{"formula": "ZrPtGa", "sg": "P-62c", "case": "r2SCAN structure", "xc": "r²SCAN + Boltzmann transport with a constant mean free path", "remark": "not checked against measurements", "orbital magnetoresistance with the field perpendicular to the current (three-axis average, field × mean free path = 100 T nm) [%]": 1.8, "orbital magnetoresistance with the field perpendicular to the current (three-axis average, field × mean free path = 1000 T nm) [%]": 61, "three-axis-averaged longitudinal orbital magnetoresistance at Bλ = 100 T·nm [%]": 0.77, "three-axis-averaged longitudinal orbital magnetoresistance at Bλ = 1000 T·nm [%]": 21}
{"formula": "monoclinic Ba3Ge2N2", "sg": "P21/m", "case": "r²SCAN meta-GGA geometry, axes labelled c, a, b from longest to shortest", "xc": "HSE06 + Boltzmann transport with a constant mean free path", "remark": "not checked against measurements; without dispersion, so weakly bound layers or chains may lie too far apart", "orbital magnetoresistance with the field perpendicular to the current (three-axis average, field × mean free path = 100 T nm) [%]": 1.3, "orbital magnetoresistance with the field perpendicular to the current (three-axis average, field × mean free path = 1000 T nm) [%]": 63, "three-axis-averaged longitudinal orbital magnetoresistance at Bλ = 100 T·nm [%]": 1.3, "three-axis-averaged longitudinal orbital magnetoresistance at Bλ = 1000 T·nm [%]": 50}
{"formula": "orthorhombic Li2PtH2", "sg": "Immm", "case": "r²SCAN geometry, a < b < c setting", "xc": "r²SCAN+SOC + Boltzmann transport with a constant mean free path", "remark": "not checked against measurements", "orbital magnetoresistance with the field perpendicular to the current (three-axis average, field × mean free path = 100 T nm) [%]": 0.95, "orbital magnetoresistance with the field perpendicular to the current (three-axis average, field × mean free path = 1000 T nm) [%]": 28, "three-axis-averaged longitudinal orbital magnetoresistance at Bλ = 100 T·nm [%]": 0.98, "three-axis-averaged longitudinal orbital magnetoresistance at Bλ = 1000 T·nm [%]": 26}
{"formula": "orthorhombic Sc3Ni2Si3", "sg": "Cmcm", "case": "r²SCAN geometry, a < b < c setting", "xc": "PBEsol + Boltzmann transport with a constant mean free path", "remark": "not checked against measurements", "orbital magnetoresistance with the field perpendicular to the current (three-axis average, field × mean free path = 100 T nm) [%]": 1.0, "orbital magnetoresistance with the field perpendicular to the current (three-axis average, field × mean free path = 1000 T nm) [%]": 27, "three-axis-averaged longitudinal orbital magnetoresistance at Bλ = 100 T·nm [%]": 0.25, "three-axis-averaged longitudinal orbital magnetoresistance at Bλ = 1000 T·nm [%]": 5.2}
{"formula": "trigonal IrTe2", "sg": "P-3m1", "case": "r2SCAN lattice parameters and atomic positions", "xc": "LAK + Boltzmann transport with a constant mean free path", "remark": "not checked against measurements; without dispersion, so weakly bound layers or chains may lie too far apart", "orbital magnetoresistance with the field perpendicular to the current (three-axis average, field × mean free path = 100 T nm) [%]": 0.72, "orbital magnetoresistance with the field perpendicular to the current (three-axis average, field × mean free path = 1000 T nm) [%]": 24, "three-axis-averaged longitudinal orbital magnetoresistance at Bλ = 100 T·nm [%]": 0.61, "three-axis-averaged longitudinal orbital magnetoresistance at Bλ = 1000 T·nm [%]": 27}
{"formula": "tetragonal Pd5InSe", "sg": "P4/mmm", "case": "r2SCAN lattice parameters and atomic positions", "xc": "LAK + Boltzmann transport with a constant mean free path", "remark": "not checked against measurements", "orbital magnetoresistance with the field perpendicular to the current (three-axis average, field × mean free path = 100 T nm) [%]": 1.5, "orbital magnetoresistance with the field perpendicular to the current (three-axis average, field × mean free path = 1000 T nm) [%]": 41, "three-axis-averaged longitudinal orbital magnetoresistance at Bλ = 100 T·nm [%]": 0.47, "three-axis-averaged longitudinal orbital magnetoresistance at Bλ = 1000 T·nm [%]": 12}
{"formula": "cubic BaCd", "sg": "Pm-3m", "case": "r2SCAN lattice parameters and atomic positions", "xc": "HSE06 + Boltzmann transport with a constant mean free path", "remark": "not checked against measurements", "orbital magnetoresistance with the field perpendicular to the current (three-axis average, field × mean free path = 100 T nm) [%]": 0.42, "orbital magnetoresistance with the field perpendicular to the current (three-axis average, field × mean free path = 1000 T nm) [%]": 24, "three-axis-averaged longitudinal orbital magnetoresistance at Bλ = 100 T·nm [%]": 0.048, "three-axis-averaged longitudinal orbital magnetoresistance at Bλ = 1000 T·nm [%]": 1.8}
{"formula": "LaCuAl3", "sg": "I4mm", "case": "r2SCAN structure", "xc": "r²SCAN+SOC + Boltzmann transport with a constant mean free path", "remark": "not checked against measurements", "orbital magnetoresistance with the field perpendicular to the current (three-axis average, field × mean free path = 100 T nm) [%]": 0.80, "orbital magnetoresistance with the field perpendicular to the current (three-axis average, field × mean free path = 1000 T nm) [%]": 25, "three-axis-averaged longitudinal orbital magnetoresistance at Bλ = 100 T·nm [%]": 0.37, "three-axis-averaged longitudinal orbital magnetoresistance at Bλ = 1000 T·nm [%]": 11}
{"formula": "tetragonal Mo5Ge3", "sg": "I4/mcm", "case": "r2SCAN lattice parameters and atomic positions", "xc": "r²SCAN+SOC + Boltzmann transport with a constant mean free path", "remark": "not checked against measurements", "orbital magnetoresistance with the field perpendicular to the current (three-axis average, field × mean free path = 100 T nm) [%]": 2.2, "orbital magnetoresistance with the field perpendicular to the current (three-axis average, field × mean free path = 1000 T nm) [%]": 58, "three-axis-averaged longitudinal orbital magnetoresistance at Bλ = 100 T·nm [%]": 1.2, "three-axis-averaged longitudinal orbital magnetoresistance at Bλ = 1000 T·nm [%]": 21}
{"formula": "anti-CdI2-type Ta2C", "case": "r2SCAN lattice parameters and atomic positions", "xc": "r²SCAN + Boltzmann transport with a constant mean free path", "remark": "not checked against measurements", "orbital magnetoresistance with the field perpendicular to the current (three-axis average, field × mean free path = 100 T nm) [%]": 1.8, "orbital magnetoresistance with the field perpendicular to the current (three-axis average, field × mean free path = 1000 T nm) [%]": 75, "three-axis-averaged longitudinal orbital magnetoresistance at Bλ = 100 T·nm [%]": 1.2, "three-axis-averaged longitudinal orbital magnetoresistance at Bλ = 1000 T·nm [%]": 41}
{"formula": "orthorhombic YNiGe3", "sg": "Cmmm", "case": "r2SCAN-optimized geometry with lattice parameters a < c < b", "xc": "LAK + Boltzmann transport with a constant mean free path", "remark": "not checked against measurements", "orbital magnetoresistance with the field perpendicular to the current (three-axis average, field × mean free path = 100 T nm) [%]": 2.5, "orbital magnetoresistance with the field perpendicular to the current (three-axis average, field × mean free path = 1000 T nm) [%]": 63, "three-axis-averaged longitudinal orbital magnetoresistance at Bλ = 100 T·nm [%]": 0.95, "three-axis-averaged longitudinal orbital magnetoresistance at Bλ = 1000 T·nm [%]": 17}
{"formula": "rhombohedral Ta2Be17", "sg": "R-3m", "case": "r2SCAN lattice parameters and atomic positions", "xc": "PBEsol + Boltzmann transport with a constant mean free path", "remark": "not checked against measurements", "orbital magnetoresistance with the field perpendicular to the current (three-axis average, field × mean free path = 100 T nm) [%]": 1.7, "orbital magnetoresistance with the field perpendicular to the current (three-axis average, field × mean free path = 1000 T nm) [%]": 44, "three-axis-averaged longitudinal orbital magnetoresistance at Bλ = 100 T·nm [%]": 1.1, "three-axis-averaged longitudinal orbital magnetoresistance at Bλ = 1000 T·nm [%]": 35}
{"formula": "Sc5Sn3", "sg": "P63/mcm", "case": "r2SCAN structure", "xc": "HSE06 + Boltzmann transport with a constant mean free path", "remark": "not checked against measurements", "orbital magnetoresistance with the field perpendicular to the current (three-axis average, field × mean free path = 100 T nm) [%]": 2.0, "orbital magnetoresistance with the field perpendicular to the current (three-axis average, field × mean free path = 1000 T nm) [%]": 56, "three-axis-averaged longitudinal orbital magnetoresistance at Bλ = 100 T·nm [%]": 0.75, "three-axis-averaged longitudinal orbital magnetoresistance at Bλ = 1000 T·nm [%]": 18}
{"formula": "LiIrGa2", "sg": "Fm-3m", "case": "r2SCAN structure", "xc": "r²SCAN + Boltzmann transport with a constant mean free path", "remark": "not checked against measurements", "orbital magnetoresistance with the field perpendicular to the current (three-axis average, field × mean free path = 100 T nm) [%]": 0.38, "orbital magnetoresistance with the field perpendicular to the current (three-axis average, field × mean free path = 1000 T nm) [%]": 15, "three-axis-averaged longitudinal orbital magnetoresistance at Bλ = 100 T·nm [%]": 0.29, "three-axis-averaged longitudinal orbital magnetoresistance at Bλ = 1000 T·nm [%]": 11}
{"formula": "α-PdBi2", "sg": "C2/m", "case": "r2SCAN structure, axes b < c < a", "xc": "r²SCAN+SOC + Boltzmann transport with a constant mean free path", "remark": "not checked against measurements", "orbital magnetoresistance with the field perpendicular to the current (three-axis average, field × mean free path = 100 T nm) [%]": 1.7, "orbital magnetoresistance with the field perpendicular to the current (three-axis average, field × mean free path = 1000 T nm) [%]": 47, "three-axis-averaged longitudinal orbital magnetoresistance at Bλ = 100 T·nm [%]": 0.85, "three-axis-averaged longitudinal orbital magnetoresistance at Bλ = 1000 T·nm [%]": 27}
{"formula": "orthorhombic ReCoB", "sg": "Pnma", "case": "r²SCAN meta-GGA geometry, axes labelled c, a, b from longest to shortest", "xc": "LAK + Boltzmann transport with a constant mean free path", "remark": "not checked against measurements", "orbital magnetoresistance with the field perpendicular to the current (three-axis average, field × mean free path = 100 T nm) [%]": 1.4, "orbital magnetoresistance with the field perpendicular to the current (three-axis average, field × mean free path = 1000 T nm) [%]": 42, "three-axis-averaged longitudinal orbital magnetoresistance at Bλ = 100 T·nm [%]": 0.57, "three-axis-averaged longitudinal orbital magnetoresistance at Bλ = 1000 T·nm [%]": 9.9}
{"formula": "Li2AgGe", "sg": "R-3m", "case": "r2SCAN structure", "xc": "HSE06 + Boltzmann transport with a constant mean free path", "remark": "not checked against measurements", "orbital magnetoresistance with the field perpendicular to the current (three-axis average, field × mean free path = 100 T nm) [%]": 1.6, "orbital magnetoresistance with the field perpendicular to the current (three-axis average, field × mean free path = 1000 T nm) [%]": 56, "three-axis-averaged longitudinal orbital magnetoresistance at Bλ = 100 T·nm [%]": 1.3, "three-axis-averaged longitudinal orbital magnetoresistance at Bλ = 1000 T·nm [%]": 20}
{"formula": "trigonal Ti6O", "sg": "P-31m", "case": "r2SCAN lattice parameters and atomic positions", "xc": "r²SCAN + Boltzmann transport with a constant mean free path", "remark": "not checked against measurements", "orbital magnetoresistance with the field perpendicular to the current (three-axis average, field × mean free path = 100 T nm) [%]": 1.1, "orbital magnetoresistance with the field perpendicular to the current (three-axis average, field × mean free path = 1000 T nm) [%]": 25, "three-axis-averaged longitudinal orbital magnetoresistance at Bλ = 100 T·nm [%]": 0.62, "three-axis-averaged longitudinal orbital magnetoresistance at Bλ = 1000 T·nm [%]": 11}
{"formula": "orthorhombic ScPtGa", "sg": "Pnma", "case": "r²SCAN meta-GGA geometry, axes labelled c, a, b from longest to shortest", "xc": "r²SCAN + Boltzmann transport with a constant mean free path", "remark": "not checked against measurements", "orbital magnetoresistance with the field perpendicular to the current (three-axis average, field × mean free path = 100 T nm) [%]": 2.2, "orbital magnetoresistance with the field perpendicular to the current (three-axis average, field × mean free path = 1000 T nm) [%]": 50, "three-axis-averaged longitudinal orbital magnetoresistance at Bλ = 100 T·nm [%]": 0.95, "three-axis-averaged longitudinal orbital magnetoresistance at Bλ = 1000 T·nm [%]": 16}
{"formula": "hexagonal LaPtIn", "sg": "P-62m", "case": "r2SCAN lattice parameters and atomic positions", "xc": "r²SCAN + Boltzmann transport with a constant mean free path", "remark": "not checked against measurements", "orbital magnetoresistance with the field perpendicular to the current (three-axis average, field × mean free path = 100 T nm) [%]": 2.6, "orbital magnetoresistance with the field perpendicular to the current (three-axis average, field × mean free path = 1000 T nm) [%]": 67, "three-axis-averaged longitudinal orbital magnetoresistance at Bλ = 100 T·nm [%]": 1.4, "three-axis-averaged longitudinal orbital magnetoresistance at Bλ = 1000 T·nm [%]": 25}
{"formula": "Mo3Pt2N", "sg": "P4132", "case": "r2SCAN structure", "xc": "LAK + Boltzmann transport with a constant mean free path", "remark": "not checked against measurements", "orbital magnetoresistance with the field perpendicular to the current (three-axis average, field × mean free path = 100 T nm) [%]": 3.7, "orbital magnetoresistance with the field perpendicular to the current (three-axis average, field × mean free path = 1000 T nm) [%]": 120, "three-axis-averaged longitudinal orbital magnetoresistance at Bλ = 100 T·nm [%]": 1.2, "three-axis-averaged longitudinal orbital magnetoresistance at Bλ = 1000 T·nm [%]": 18}
{"formula": "CaGa2", "sg": "P63/mmc", "case": "r2SCAN structure", "xc": "HSE06 + Boltzmann transport with a constant mean free path", "remark": "not checked against measurements", "orbital magnetoresistance with the field perpendicular to the current (three-axis average, field × mean free path = 100 T nm) [%]": 1.9, "orbital magnetoresistance with the field perpendicular to the current (three-axis average, field × mean free path = 1000 T nm) [%]": 100, "three-axis-averaged longitudinal orbital magnetoresistance at Bλ = 100 T·nm [%]": 0.23, "three-axis-averaged longitudinal orbital magnetoresistance at Bλ = 1000 T·nm [%]": 5.3}
{"formula": "tetragonal CaGaN", "sg": "P4/nmm", "case": "r2SCAN lattice parameters and atomic positions", "xc": "r²SCAN+SOC + Boltzmann transport with a constant mean free path", "remark": "not checked against measurements", "orbital magnetoresistance with the field perpendicular to the current (three-axis average, field × mean free path = 100 T nm) [%]": 0.82, "orbital magnetoresistance with the field perpendicular to the current (three-axis average, field × mean free path = 1000 T nm) [%]": 28, "three-axis-averaged longitudinal orbital magnetoresistance at Bλ = 100 T·nm [%]": 0.13, "three-axis-averaged longitudinal orbital magnetoresistance at Bλ = 1000 T·nm [%]": 3.4}
{"formula": "Sr2Pd2Al", "sg": "Fdd2", "case": "r2SCAN structure, axes c < a < b", "xc": "PBEsol + Boltzmann transport with a constant mean free path", "remark": "not checked against measurements", "orbital magnetoresistance with the field perpendicular to the current (three-axis average, field × mean free path = 100 T nm) [%]": 3.3, "orbital magnetoresistance with the field perpendicular to the current (three-axis average, field × mean free path = 1000 T nm) [%]": 76, "three-axis-averaged longitudinal orbital magnetoresistance at Bλ = 100 T·nm [%]": 1.2, "three-axis-averaged longitudinal orbital magnetoresistance at Bλ = 1000 T·nm [%]": 18}
{"formula": "MnP-type WP", "sg": "Pnma", "case": "r2SCAN structure, axes b < a < c", "xc": "r²SCAN + Boltzmann transport with a constant mean free path", "remark": "not checked against measurements", "orbital magnetoresistance with the field perpendicular to the current (three-axis average, field × mean free path = 100 T nm) [%]": 0.92, "orbital magnetoresistance with the field perpendicular to the current (three-axis average, field × mean free path = 1000 T nm) [%]": 29, "three-axis-averaged longitudinal orbital magnetoresistance at Bλ = 100 T·nm [%]": 0.49, "three-axis-averaged longitudinal orbital magnetoresistance at Bλ = 1000 T·nm [%]": 11}
{"formula": "rhombohedral LaRh3", "sg": "R-3m", "case": "r2SCAN lattice parameters and atomic positions", "xc": "HSE06 + Boltzmann transport with a constant mean free path", "remark": "not checked against measurements", "orbital magnetoresistance with the field perpendicular to the current (three-axis average, field × mean free path = 100 T nm) [%]": 2.9, "orbital magnetoresistance with the field perpendicular to the current (three-axis average, field × mean free path = 1000 T nm) [%]": 61, "three-axis-averaged longitudinal orbital magnetoresistance at Bλ = 100 T·nm [%]": 1.2, "three-axis-averaged longitudinal orbital magnetoresistance at Bλ = 1000 T·nm [%]": 20}
{"formula": "hexagonal HfRhGe", "sg": "P-62m", "case": "r2SCAN lattice parameters and atomic positions", "xc": "r²SCAN + Boltzmann transport with a constant mean free path", "remark": "not checked against measurements", "orbital magnetoresistance with the field perpendicular to the current (three-axis average, field × mean free path = 100 T nm) [%]": 1.4, "orbital magnetoresistance with the field perpendicular to the current (three-axis average, field × mean free path = 1000 T nm) [%]": 53, "three-axis-averaged longitudinal orbital magnetoresistance at Bλ = 100 T·nm [%]": 0.68, "three-axis-averaged longitudinal orbital magnetoresistance at Bλ = 1000 T·nm [%]": 17}
{"formula": "tetragonal Pt5SiSb", "sg": "P4/mmm", "case": "r2SCAN lattice parameters and atomic positions", "xc": "r²SCAN + Boltzmann transport with a constant mean free path", "remark": "not checked against measurements", "orbital magnetoresistance with the field perpendicular to the current (three-axis average, field × mean free path = 100 T nm) [%]": 1.2, "orbital magnetoresistance with the field perpendicular to the current (three-axis average, field × mean free path = 1000 T nm) [%]": 34, "three-axis-averaged longitudinal orbital magnetoresistance at Bλ = 100 T·nm [%]": 0.46, "three-axis-averaged longitudinal orbital magnetoresistance at Bλ = 1000 T·nm [%]": 13}
{"formula": "Cu3Au-type Pt3In", "case": "r2SCAN lattice parameters and atomic positions", "xc": "PBEsol + Boltzmann transport with a constant mean free path", "remark": "not checked against measurements", "orbital magnetoresistance with the field perpendicular to the current (three-axis average, field × mean free path = 100 T nm) [%]": 0.66, "orbital magnetoresistance with the field perpendicular to the current (three-axis average, field × mean free path = 1000 T nm) [%]": 31, "three-axis-averaged longitudinal orbital magnetoresistance at Bλ = 100 T·nm [%]": 0.43, "three-axis-averaged longitudinal orbital magnetoresistance at Bλ = 1000 T·nm [%]": 21}
{"formula": "orthorhombic RhSe2", "sg": "Pnma", "case": "crystal structure from r²SCAN, cell edges b, c, a in order of increasing length", "xc": "r²SCAN+SOC + Boltzmann transport with a constant mean free path", "remark": "not checked against measurements; it has a gap, or nearly one, in some functional, so may be no metal", "orbital magnetoresistance with the field perpendicular to the current (three-axis average, field × mean free path = 100 T nm) [%]": 3.0, "orbital magnetoresistance with the field perpendicular to the current (three-axis average, field × mean free path = 1000 T nm) [%]": 92, "three-axis-averaged longitudinal orbital magnetoresistance at Bλ = 100 T·nm [%]": 0.30, "three-axis-averaged longitudinal orbital magnetoresistance at Bλ = 1000 T·nm [%]": 4.1}
{"formula": "hexagonal LuCuSi", "sg": "P63/mmc", "case": "r2SCAN lattice parameters and atomic positions", "xc": "r²SCAN+SOC + Boltzmann transport with a constant mean free path", "remark": "not checked against measurements", "orbital magnetoresistance with the field perpendicular to the current (three-axis average, field × mean free path = 100 T nm) [%]": 3.0, "orbital magnetoresistance with the field perpendicular to the current (three-axis average, field × mean free path = 1000 T nm) [%]": 81, "three-axis-averaged longitudinal orbital magnetoresistance at Bλ = 100 T·nm [%]": 0.35, "three-axis-averaged longitudinal orbital magnetoresistance at Bλ = 1000 T·nm [%]": 7.3}
{"formula": "tetragonal ZrSiTe", "sg": "P4/nmm", "case": "r2SCAN lattice parameters and atomic positions", "xc": "r²SCAN + Boltzmann transport with a constant mean free path", "remark": "not checked against measurements; without dispersion, so weakly bound layers or chains may lie too far apart", "orbital magnetoresistance with the field perpendicular to the current (three-axis average, field × mean free path = 100 T nm) [%]": 3.3, "orbital magnetoresistance with the field perpendicular to the current (three-axis average, field × mean free path = 1000 T nm) [%]": 100, "three-axis-averaged longitudinal orbital magnetoresistance at Bλ = 100 T·nm [%]": 2.7, "three-axis-averaged longitudinal orbital magnetoresistance at Bλ = 1000 T·nm [%]": 59}